Calculated properties

When FeInF6 (R-3) is calculated with r2SCAN+U, the bulk modulus B is 23 GPa. We ran r2SCAN+rVV10 on monoclinic RbLaSe2O6 (C2/c) and found that its bulk modulus B is 41 GPa. We ran DFT (r2SCAN) on CuPt-ordered Ga0.5Al0.5As and found that its bulk modulus B is 74 GPa. When monoclinic KSbP2S6 (P21) is calculated with DFT (r2SCAN), the bulk modulus B is 15 GPa. When orthorhombic GaCo2Sm2 (Immm) is calculated with DFT-PBEsol, the bulk modulus B is 99 GPa. When orthorhombic Rb2SiAs2 (Ibam) is calculated with r2SCAN+rVV10, the bulk modulus B is 24 GPa. We ran DFT (r2SCAN) on tetragonal ordered K0.5Na0.5OH (I4/mcm) and found that its bulk modulus B is 32 GPa. We ran DFT (r2SCAN) on orthorhombic Zn3Sr2Si (Imm2) and found that its bulk modulus B is 44 GPa. When monoclinic Ni4O9P2 (P21/c) is calculated with r2SCAN+U, the bulk modulus B is 142 GPa. When La2CCl (R-3m) is calculated with r2SCAN+rVV10, the bulk modulus B is 71 GPa. We ran DFT (r2SCAN) on orthorhombic Sr2BaO3 (Fddd) and found that its bulk modulus B is 86 GPa. When Mg4TeSe3 (I-42m) is calculated with r2SCAN+rVV10, the bulk modulus B is 47 GPa. We ran r2SCAN+rVV10 on hexagonal MgCsCl3 (P63/mmc) and found that its bulk modulus B is 20 GPa. We ran DFT (r2SCAN) on orthorhombic ordered ScSe0.25S0.75 (Cmmm) and found that its bulk modulus B is 100 GPa. We ran DFT (r2SCAN) on monoclinic Fe4MnGe6 (C2) and found that its bulk modulus B is 106 GPa. We ran DFT (r2SCAN) on SrMn2Sb2 (I4/mmm) and found that its bulk modulus B is 41 GPa. We ran DFT (r2SCAN) on layered LiCoO2 (R-3m) and found that its bulk modulus B is 165 GPa. Experiment gives LiCoO2 (R-3m) a bulk modulus of 149 GPa. When monoclinic Al2InAs3 (Cc) is calculated with r2SCAN+rVV10, the bulk modulus B is 71 GPa. When monoclinic V3Mg3CuNaO12 (C2/c) is calculated with r2SCAN+U, the bulk modulus B is 107 GPa. When tetragonal MoGaO4 (I41md) is calculated with r2SCAN+U, the bulk modulus B is 221 GPa. When orthorhombic CuBSeS (I212121) is calculated with DFT (r2SCAN), the bulk modulus B is 109 GPa. We ran DFT (r2SCAN) on tetragonal In4Au3La (P4/mmm) and found that its bulk modulus B is 84 GPa. When cubic ordered In0.75Ga0.25P (P-43m) is calculated with r2SCAN+rVV10, the bulk modulus B is 75 GPa. When tetragonal Al5LiS8 (P-42m) is calculated with DFT (r2SCAN), the bulk modulus B is 40 GPa.